Computed values

Task: estimate the HSE06 without dispersion (on r2SCAN+rVV10's structures) result for silicon monotelluride in Cmc2₁, #36 (scheme: MBD-FI, parts: layers).
Answer: exfoliation energy (HSE06, no vdW correction) 0.7 meV/Å^2